Computed values

| Compound | Space group | System | Functional | ΔE<sub>f</sub> [eV] |
|---|---|---|---|---|
| Pt<sub>3</sub>Cu<sub>2</sub>Al<sub>10</sub> | C2/m, No. 12 | neutral Al monovacancy (site 2 of 5), 45-atom supercell, referenced to the pure elements | r²SCAN | 2.31 |